{"formula": "an isolated pair of neutral Ca and Fe atoms", "case": "lowest electronic state found, relative to the separate atoms", "xc": "scalar-relativistic MP2", "remark": "not checked against measurements; far from CCSD(T), as second order isn't enough", "potential energy of interaction with the atoms 1.1 Å apart [eV]": 32.74, "potential energy of interaction with the atoms 1.2 Å apart [eV]": 17.73, "potential energy of interaction with the atoms 1.3 Å apart [eV]": 8.673, "potential energy of interaction with the atoms 1.4 Å apart [eV]": 4.495, "potential energy of interaction with the atoms 1.5 Å apart [eV]": 3.261}
{"formula": "bare W(110) slab", "case": "Xe atom (bonded to W of the surface) of reacted XeF2 (split into Xe (on W) and 2 × F (on W)), coverage 0.88 per nm²", "xc": "r²SCAN+rVV10", "remark": "other products may be lower", "adsorbate–surface Xe–W bond length [angstrom]": 3.39, "vertical position with respect to the top non-H surface atom prior to adsorption [angstrom]": 3.4}
{"formula": "shorted BaTiO3 FeCAP (P4mm phase, (001) orientation) with SrO-terminated SrRuO3(001) on both sides", "case": "17 cation planes thick, ending in TiO2, cubic perovskite SrRuO3 strained to fit the film, abrupt single-domain model, with Hf in place of all the outermost cations at its top interface", "xc": "RPBE on r²SCAN+rVV10 geometries", "remark": "not checked against measurements", "up-polarity energy with respect to down polarity [J/m²]": 0.04}
{"formula": "Mn_W + H adatom pair in a suspended 2H-WS2 monolayer", "xc": "DFT-HSE06", "remark": "such values missed their lab check", "(+/0) level relative to the valence band maximum [eV]": 0.56, "(+/0) level's depth below the conduction band minimum [eV]": 1.80, "absolute (+1/0) transition level (vacuum level = 0) [eV]": -5.55, "(0/-) level relative to the valence band maximum [eV]": 1.57, "(0/-) level's depth below the conduction band minimum [eV]": 0.79, "absolute (0/-1) transition level (vacuum level = 0) [eV]": -4.54}
{"formula": "Si in place of one Pd atom 1.9 Å below the Pd(100) surface", "xc": "rev-vdW-DF2", "height of Si relative to the top atomic plane of the clean surface [angstrom]": -1.81, "Si displacement from the ideal lattice site [angstrom]": 0.13, "distance from the silicon atom to its nearest palladium neighbor [angstrom]": 2.59, "AIM atomic charge q_Si [e]": 0.78, "maximum host-atom displacement [angstrom]": 0.07}
{"formula": "Mo (molybdenum)", "sg": "Im-3m", "case": "free-standing 0.73 nm thick (111) film, 8 atomic layers, 300 K, current along [10-1]", "xc": "PBEsol on rescaled r²SCAN geometries", "remark": "not checked against measurements", "ballistic conductance per unit width for a Fermi level shift of -0.2 eV [G₀/nm]": 7.46, "ballistic conductance per unit width for a Fermi level shift of -0.1 eV [G₀/nm]": 7.22, "ballistic conductance per unit width for a Fermi level shift of +0.1 eV [G₀/nm]": 4.79, "ballistic conductance per unit width for a Fermi level shift of +0.2 eV [G₀/nm]": 4.94}
{"formula": "gaseous B(NCO)3", "xc": "PBE0-D3(BJ)", "μ [D]": 0.00, "highest occupied molecular orbital eigenvalue, ε_HOMO [eV]": -9.19, "calculated energy difference between the LUMO and the HOMO [eV]": 7.24, "E_ZPE [kJ/mol]": 122.4, "standard molar entropy at 298 K [J/(mol K)]": 396, "calculated harmonic wavenumber of the strongest IR absorption band [1/cm]": 2368}
{"formula": "O vacancy near the nitrided SiO2/4H-SiC interface (polar faces)", "case": "3.9 Å into the amorphous SiO2 from interface 1, the Si face, (0001), of 4H-SiC against nitrided SiO2, at a site bonded to 2 Si", "xc": "HISS", "remark": "one site in one model; the same calculation in HSE06 missed its lab check", "effective electron correlation energy, U_eff, of the defect in charge state 0 [eV]": 3.39}